DFT results

ZrNCl (space group R-3m); DFT (PBE); total magnetic moment per atom: 0.00 μB per atom
La2Co4Ge3Sb (space group P4mm); r2SCAN meta-GGA (remark: the magnetic order is undecided); maximum on-site magnetic moment: 1.21 μB; μ_0M: 0.00 T; magnitude of the spin polarisation of the Fermi-level density of states: 0.0 %; ferromagnetic stabilization energy relative to the lowest competing magnetic order: -3 meV per magnetic atom
potassium calcium osmium oxide (KCa3OsO6) (space group R-3c); r2SCAN meta-GGA; total magnetic moment per atom: 0.00 μB per atom
Sm3InN (space group Pm-3m); the free ion's multiplets; free-ion μ_eff of the f ion at 300 K: 1.6 μB